Calculated properties

trigonal HfRuI6 in P-31m was studied in rVV10, where its formation energy equals -0.94 eV/atom.